Computed values

* B3Nb2O12Ta (I41/amd): r²SCAN with the gap of HSE06, with independent particles largest principal static electronic refractive index n(0) 2.23, Wemple–DiDomenico oscillator energy 9.1 eV
* BaO6TaTiTl (R3m): r²SCANh (remark: without LO-TO splitting) ω_max(Γ) 841 1/cm
* Ga4GeSb2Se (I-42m): r²SCAN+rVV10 volume 26.0 Å³ per atom
* Bi2F9O6Y5 (Cm): r2SCAN D_calc 6.27 g/cc, energy relative to competing phases 17 meV per atom, cohesive energy 5.89 eV atom⁻¹
* AlWO4 (Cmmm), temperature: 300: Boltzmann equation in r²SCAN+U κl,avg (300 K, phonon BTE, r2SCAN+U) 24.46 W/(m·K), r2SCAN+U phonon thermal conductivity at 300 K in the direction of poorest heat conduction 13.53 W/(m·K), ratio of the largest to the smallest principal lattice thermal conductivity at 300 K in r2SCAN with a Hubbard U correction 2.4, mode-averaged phonon linewidth normalized by frequency at 300 K in r2SCAN with a Hubbard U correction 1.2 %, wave-like tunneling fraction of the lattice thermal conductivity at 300 K from the Boltzmann transport equation with r2SCAN+U 1.98 %
* (211)-oriented Cu3Mg surface (Pm-3m): r2SCAN work function φ 4.09 eV
* inverse spinel nickel cobaltite (Imma): r2SCAN formation energy -1.29 eV atom⁻¹
* (10-12)-oriented C40 tantalum disilicide surface (P6222): r²SCAN+rVV10 γ_surf 2.54 J/m²